Simulation summary

wurtzite gallium nitride, defect pair of Ga-site Fe and Ga-site Si, most stable configuration of each charge state | HSE06 (remark: not checked against measurements) | minimum principal component of the elastic dipole tensor, charge state +1, Fermi level at the valence band maximum (positive for expansion): -7.5 eV | intermediate principal value of the elastic dipole tensor (positive = expansive) for charge state +1, Fermi level at the VBM: -4.5 eV | largest principal value of the elastic dipole tensor in charge state +1 with the Fermi level at the VBM (positive for lattice expansion): -3.5 eV
monoclinic ZrO2 (P21/c), Al on Zr's site next to Al on Zr's site, in its lowest form at each charge | r2SCAN (remark: not checked against measurements) | minimum principal component of the elastic dipole tensor, charge state -2, Fermi level at the valence band maximum (positive for expansion): -21.9 eV | intermediate principal value of the elastic dipole tensor (positive = expansive) for charge state -2, Fermi level at the VBM: -5.1 eV | largest principal value of the elastic dipole tensor in charge state -2 with the Fermi level at the VBM (positive for lattice expansion): -2.2 eV
sapphire (aluminum oxide), defect pair of Al-site Y and Al-site Y, most stable configuration of each charge state | HSE06 (remark: not checked against measurements) | lowest principal value of the force dipole tensor at defect charge q = 0 (positive when it dilates the crystal): 26.4 eV | second-largest principal component of the elastic dipole tensor for charge state 0 (positive if the defect expands the lattice): 48.1 eV | largest principal value of the elastic dipole tensor in charge state 0 (positive for lattice expansion): 50.1 eV
diamond cubic Si (Fd-3m), Au on Si's site next to interstitial O, in its lowest form at each charge | HSE06 | minimum principal component of the elastic dipole tensor, charge state +1, Fermi level at the valence band maximum (positive for expansion): -0.6 eV | intermediate principal value of the elastic dipole tensor (positive = expansive) for charge state +1, Fermi level at the VBM: 2.9 eV | largest principal value of the elastic dipole tensor in charge state +1 with the Fermi level at the VBM (positive for lattice expansion): 22.5 eV
wurtzite aluminum nitride, defect pair of N-site C and Al-site Y, most stable configuration of each charge state | DD-r²SCAN (remark: not checked against measurements) | minimum principal component of the elastic dipole tensor, charge state +3, Fermi level at the valence band maximum (positive for expansion): 16.4 eV | intermediate principal value of the elastic dipole tensor (positive = expansive) for charge state +3, Fermi level at the VBM: 19.4 eV | largest principal value of the elastic dipole tensor in charge state +3 with the Fermi level at the VBM (positive for lattice expansion): 38.5 eV
hexagonal germania, Ca in an interstitial position, in the energetically most favorable arrangement on its migration route | HSE06 (remark: not checked against measurements) | minimum principal component of the elastic dipole tensor, charge state +2, Fermi level at the valence band maximum (positive for expansion): -0.8 eV | intermediate principal value of the elastic dipole tensor (positive = expansive) for charge state +2, Fermi level at the VBM: 3.1 eV | largest principal value of the elastic dipole tensor in charge state +2 with the Fermi level at the VBM (positive for lattice expansion): 8.0 eV
4H-SiC (P63mc), C on Si's site next to Si on C's site, in its lowest form at each charge | DD-r²SCAN (remark: not checked against measurements) | minimum principal component of the elastic dipole tensor, charge state +1, Fermi level at the valence band maximum (positive for expansion): -0.6 eV | intermediate principal value of the elastic dipole tensor (positive = expansive) for charge state +1, Fermi level at the VBM: 6.3 eV | largest principal value of the elastic dipole tensor in charge state +1 with the Fermi level at the VBM (positive for lattice expansion): 10.9 eV
diamond-cubic germanium, defect pair of In at a substitutional site and F in an interstitial position, most stable configuration of each charge state | HSE06 | lowest principal value of the force dipole tensor at defect charge q = 0 (positive when it dilates the crystal): 9.1 eV | second-largest principal component of the elastic dipole tensor for charge state 0 (positive if the defect expands the lattice): 10.1 eV | largest principal value of the elastic dipole tensor in charge state 0 (positive for lattice expansion): 16.3 eV
monoclinic gallium(III) oxide, defect pair of O-site S and Ga-site Zn, most stable configuration of each charge state | r2SCAN (remark: not checked against measurements) | minimum principal component of the elastic dipole tensor, charge state +3, Fermi level at the valence band maximum (positive for expansion): 11.0 eV | intermediate principal value of the elastic dipole tensor (positive = expansive) for charge state +3, Fermi level at the VBM: 20.9 eV | largest principal value of the elastic dipole tensor in charge state +3 with the Fermi level at the VBM (positive for lattice expansion): 37.6 eV
ordered Hf$_{0.5}$Zr$_{0.5}$O$_2$ (Pc), defect pair of Hf-site Ta and a Zr vacancy, ordered phase of the alloy, minimum-energy defect configuration at each q | r2SCAN (remark: the supercell may bias an open shell's anisotropy; not checked against measurements) | minimum principal component of the elastic dipole tensor, charge state -4, Fermi level at the valence band maximum (positive for expansion): 1.0 eV | intermediate principal value of the elastic dipole tensor (positive = expansive) for charge state -4, Fermi level at the VBM: 15.9 eV | largest principal value of the elastic dipole tensor in charge state -4 with the Fermi level at the VBM (positive for lattice expansion): 18.3 eV
beta-silicon nitride (P6$_3$/m), defect pair of Si-site C and Si-site Hf, most stable configuration of each charge state | HSE06 (remark: the supercell may bias an open shell's anisotropy; not checked against measurements) | minimum principal component of the elastic dipole tensor, charge state +1, Fermi level at the valence band maximum (positive for expansion): 1.4 eV | intermediate principal value of the elastic dipole tensor (positive = expansive) for charge state +1, Fermi level at the VBM: 3.7 eV | largest principal value of the elastic dipole tensor in charge state +1 with the Fermi level at the VBM (positive for lattice expansion): 26.8 eV
monoclinic hafnia, W in an interstitial position, most stable configuration of each charge state | DD-r²SCAN (remark: the spin is unsure; not checked against measurements) | lowest principal value of the force dipole tensor at defect charge q = 0 (positive when it dilates the crystal): 6.4 eV | second-largest principal component of the elastic dipole tensor for charge state 0 (positive if the defect expands the lattice): 16.0 eV | largest principal value of the elastic dipole tensor in charge state 0 (positive for lattice expansion): 25.5 eV
zinc-blende gallium arsenide (F$\bar{4}$3m), Ga-site Ag, most stable configuration of each charge state | HSE06 | minimum principal component of the elastic dipole tensor, charge state -1, Fermi level at the valence band maximum (positive for expansion): -2.0 eV | intermediate principal value of the elastic dipole tensor (positive = expansive) for charge state -1, Fermi level at the VBM: 4.9 eV | largest principal value of the elastic dipole tensor in charge state -1 with the Fermi level at the VBM (positive for lattice expansion): 4.9 eV
magnesium oxide (Fm$\bar{3}$m), defect pair of Mg-site B and Mg-site Sc, most stable configuration of each charge state | r2SCAN (remark: the supercell may bias an open shell's anisotropy; not checked against measurements) | minimum principal component of the elastic dipole tensor, charge state +1, Fermi level at the valence band maximum (positive for expansion): 3.1 eV | intermediate principal value of the elastic dipole tensor (positive = expansive) for charge state +1, Fermi level at the VBM: 3.5 eV | largest principal value of the elastic dipole tensor in charge state +1 with the Fermi level at the VBM (positive for lattice expansion): 11.7 eV
boron nitride (F$\bar{4}$3m), defect pair of B-site Be and B-site Mg, most stable configuration of each charge state | HSE06 (remark: the pair may not be bound; not checked against measurements) | minimum principal component of the elastic dipole tensor, charge state -2, Fermi level at the valence band maximum (positive for expansion): 29.6 eV | intermediate principal value of the elastic dipole tensor (positive = expansive) for charge state -2, Fermi level at the VBM: 34.5 eV | largest principal value of the elastic dipole tensor in charge state -2 with the Fermi level at the VBM (positive for lattice expansion): 36.1 eV
C (Fd-3m), B on C's site next to S on C's site, in its lowest form at each charge | HSE06 | minimum principal component of the elastic dipole tensor, charge state +1, Fermi level at the valence band maximum (positive for expansion): 24.4 eV | intermediate principal value of the elastic dipole tensor (positive = expansive) for charge state +1, Fermi level at the VBM: 26.2 eV | largest principal value of the elastic dipole tensor in charge state +1 with the Fermi level at the VBM (positive for lattice expansion): 26.2 eV
alpha-quartz silica, defect pair of Si-site C and Si-site Zr, most stable configuration of each charge state | HSE06 (remark: not checked against measurements) | lowest principal value of the force dipole tensor at defect charge q = 0 (positive when it dilates the crystal): -7.3 eV | second-largest principal component of the elastic dipole tensor for charge state 0 (positive if the defect expands the lattice): -2.8 eV | largest principal value of the elastic dipole tensor in charge state 0 (positive for lattice expansion): 5.9 eV
hafnium silicate (I4$_1$/amd), defect pair of Si-site B and O-site F, most stable configuration of each charge state | HSE06 (remark: the supercell may bias an open shell's anisotropy; not checked against measurements) | minimum principal component of the elastic dipole tensor, charge state +1, Fermi level at the valence band maximum (positive for expansion): -6.8 eV | intermediate principal value of the elastic dipole tensor (positive = expansive) for charge state +1, Fermi level at the VBM: -6.2 eV | largest principal value of the elastic dipole tensor in charge state +1 with the Fermi level at the VBM (positive for lattice expansion): 3.8 eV